Calculated properties

When S substituting for Sb (site 4 of 6) in In5AlSb6 in P3m1 (1 in 18) is calculated with r2SCAN, the unit cell dimension a is 4.589 Å, the length of lattice vector c is 22.35 Å, the mean dopant–neighbour distance over the 4 closest atoms is 2.654 Å and the ΔV_atom/V_atom is -0.574 %.
When Hg substituting for Au in PdAu2In in P4/mmm (1 in 16) is calculated with r2SCAN, the unit cell dimension a is 4.105 Å, the length of lattice vector c is 4.176 Å, the mean dopant–neighbour distance over the 12 closest atoms is 2.943 Å and the ΔV_atom/V_atom is 0.753 %.
We ran HSE06 on wurtzite BAs and found that its unit cell dimension a is 3.357 Å, its length of lattice vector c is 5.556 Å, its ρ is 5.251 g/cm3, its mean distance to the closest neighbouring atom is 2.060 Å and its average nearest-neighbor distance around As (CN = 4) is 2.065 Å. Measurements on BAs (zincblende, F-43m) find a density of 5.22 g/cm³ (300 K).
We ran HSE06 on Fe_{In} in wolframite-type InVO4 in P2/c (site fraction 1/4) and found that its unit cell dimension a is 4.659 Å, its unit-cell parameter b is 5.624 Å, its length of lattice vector c is 4.885 Å, its mean dopant–neighbour distance over the 6 closest atoms is 2.081 Å and its ΔV_atom/V_atom is -2.201 %.
We ran r2SCAN on Mn3Cu3Se8 in R-3m and found that its unit cell dimension a is 7.334 Å and its length of lattice vector c is 18.03 Å.
When Ge_{Sb} in Y3Cu3Sb4 in I-43d (site fraction 1/16) is calculated with r2SCAN, the unit cell dimension a is 9.553 Å, the mean dopant–neighbour distance over the 3 closest atoms is 2.538 Å and the ΔV_atom/V_atom is -0.469 %.
We ran r2SCAN on Ge_{Sb} in La3SbO3 in P-1 (site fraction 1/4) and found that its unit cell dimension a is 4.038 Å, its unit-cell parameter b is 7.294 Å, its length of lattice vector c is 11.18 Å, its mean dopant–neighbour distance over the 21 closest atoms is 3.794 Å and its ΔV_atom/V_atom is -0.438 %.
We ran r2SCAN on Rh4PtGa5 in P4/mmm and found that its unit cell dimension a is 2.926 Å, its length of lattice vector c is 16.14 Å, its ρ is 11.48 g/cm3, its mean distance to the closest neighbouring atom is 2.611 Å and its closest atom–atom distance is 2.588 Å.
When Li substituting for Cr in Fr2CrSe2 in Ibam (1 in 6) is calculated with PBEsol, the unit cell dimension a is 7.465 Å, the unit-cell parameter b is 14.49 Å, the length of lattice vector c is 6.710 Å, the mean dopant–neighbour distance over the 4 closest atoms is 2.627 Å and the ΔV_atom/V_atom is -0.162 %.
We ran r2SCAN on Li substituting for Ag in YRhAuAg in Pmmm (1 in 8) and found that its unit cell dimension a is 3.991 Å, its unit-cell parameter b is 4.096 Å, its length of lattice vector c is 4.425 Å, its mean dopant–neighbour distance over the 12 closest atoms is 2.932 Å and its ΔV_atom/V_atom is -0.364 %.
When Te_{Sb} in In4P3Sb in P1 (site fraction 1/4) is calculated with r2SCAN, the unit cell dimension a is 4.297 Å, the unit-cell parameter b is 7.431 Å, the length of lattice vector c is 7.500 Å, the mean dopant–neighbour distance over the 4 closest atoms is 2.888 Å and the ΔV_atom/V_atom is 1.154 %.
When W3MoS2Se6 in Cm is calculated with r2SCAN+D3(BJ), the unit cell dimension a is 6.523 Å, the unit-cell parameter b is 25.92 Å and the length of lattice vector c is 3.264 Å.
When In_{V} in Ti2VO6 in C222 (site fraction 1/4) is calculated with r2SCAN, the unit cell dimension a is 5.709 Å, the unit-cell parameter b is 9.941 Å, the length of lattice vector c is 6.286 Å, the mean dopant–neighbour distance over the 4 closest atoms is 2.019 Å and the ΔV_atom/V_atom is 2.503 %.
When Zr2Nb3Fe in R-3m is calculated with r2SCAN, the unit cell dimension a is 5.597 Å and the length of lattice vector c is 12.33 Å.
We ran r2SCAN on Sc8C3N in R-3m and found that its unit cell dimension a is 6.607 Å and its length of lattice vector c is 16.37 Å.
When AlCl3 in R-3 is calculated with HSE06+D3, the unit cell dimension a is 5.943 Å, the length of lattice vector c is 18.09 Å, the ρ is 2.400 g/cm3, the mean distance to the closest neighbouring atom is 2.318 Å and the mean interlayer spacing ⟨d⟩ is 6.031 Å. Experimentally, AlCl3 (C2/m) has a density of 2.44 g/cm³ (288 to 298 K).